Calculated properties

With DFT-r2SCAN, we obtain for Ca4Mg4Co3H19 (calcium magnesium cobalt hydride) in R3 a volume of 9.8 Å³/atom.